Simulation summary

Sc4Se5S (space group Pm) by DFT-r2SCAN → volumetric mass density 4.147 g/cm³, mean nearest-neighbour (NN) spacing 2.613 Å, a 6.660 Å, lattice parameter b 3.847 Å, lattice parameter c 9.743 Å, interaxial angle β in the conventional cell 103.3 °
LaAlSe2 (space group P21) by DFT-r2SCAN → volumetric mass density 5.335 g/cm³, mean nearest-neighbour (NN) spacing 2.637 Å, a 4.288 Å, lattice parameter b 6.774 Å, lattice parameter c 7.222 Å, interaxial angle β in the conventional cell 106.1 °